HSE12s predicts that a (100)-oriented surface of calcium yttrium zirconium nitride (CaY₃Zr₂N₆) (C2/m, #12) (21.3 Å thick) (remark: doubtful: it includes the strain energy of another functional's geometry) has a surface formation energy of 1.34 J/m2. r2SCAN+D3(BJ) predicts that Cl incorporated on the S sublattice (site 1 of 2) in a sheet of I2 S2 Ti1 (on 1 of 12 sublattice sites) (remark: doubtful) has a valence band maximum below the vacuum level of 5.79 eV. HSEsol predicts that C1 Si11 (P3m1, #156) has a density of states within about 0.4 eV of the Fermi energy of 0.032 states/eV per atom. HISS predicts that a (100)-oriented surface of barium lead fluoride (Ba₂PbF₆) (Immm, #71) (6.4 Å thick) has a calculated lowest direct bandgap of 6.653 eV. HISS gives a (100)-oriented surface of Ti₄Mo intermetallic (P2₁/m, #11) (8.9 Å thick) (remark: doubtful: it includes the strain energy of another functional's geometry) a surface formation energy of 2.38 J/m2. N12 predicts that Ni incorporated on the Cu sublattice in Fe₃Rh₄Cu intermetallic (P4/mmm, #123) (on 1 of 4 sublattice sites) has a density of states within about 0.4 eV of the Fermi energy of 1.148 states/eV per atom, a near-E_F spin polarization of -9.02 %, a net μ_spin per cell of 50.84 Bohr magnetons and a largest on-site spin moment of 2.973 Bohr magnetons. GGA-PBEsol predicts that ordered Ba₀.₂₅Sr₀.₇₅Se₀.₇₅Te₀.₂₅ (Pmmm, #47) has a bulk elastic modulus of 41 GPa. MEAM (force field) gives a (001)-oriented surface of WNi₈ intermetallic (I4/mmm, #139) (7.1 Å thick) a surface formation energy of 2.00 J/m2.